NiCrS$_2$ (R3m, No. 160)
functional: r2SCAN
formation energy per atom: -0.72 eV/atom

Lu2Ag2CdS5 (C2/m)
functional: r2SCAN
formation energy per atom: -1.32 eV/atom

KPtSe (P$\bar{6}$m2, No. 187)
functional: r2SCAN
formation energy per atom: -0.67 eV/atom

ScCu$_2$Si$_2$ (I4/mmm, No. 139)
functional: PBE
formation energy per atom: -0.50 eV/atom

Sr$_2$NiRhO$_6$ (C2/m, No. 12)
functional: r2SCAN+U
formation energy per atom: -1.84 eV/atom

RbBeAs (P6$_3$/mmc, No. 194)
functional: r2SCAN+rVV10
formation energy per atom: -0.50 eV/atom

HoLuS3 (R3)
functional: r2SCAN
formation energy per atom: -2.35 eV/atom

Ti3NbAl2 (P-3m1)
functional: PBE
formation energy per atom: -0.33 eV/atom